Simulation summary

formula & symmetry & theory & result \\
\hline
Na3CuFe2O6 & C2 & r2SCAN meta-GGA & maximum on-site magnetic moment 3.80 μB; volume magnetization μ0M 0.00 T; ferromagnetic stabilization energy relative to the lowest competing magnetic order -13 meV per magnetic atom \\
FeOBr & I212121 & DFT (PBE) & maximum on-site magnetic moment 2.95 μB; volume magnetization μ0M 0.00 T \\